DFT results

c-BN, complex formed by a boron-site vacancy and carbon at the boron position (V_{B}–C_{B}), charge 0, spin 1, about Cs symmetry, nucleus: B with 4 N at 1.51 to 1.58 Å, 1.51 Å from the atom with the most spin | DFT-HSE06 (remark: in a test radical the isotropic part was over 25% off the all-electron value) | isotropic ¹¹B hyperfine coupling constant -8.57 MHz | dipolar hyperfine coupling T of ¹¹B (A∥ = a_iso + 2T) 1.16 MHz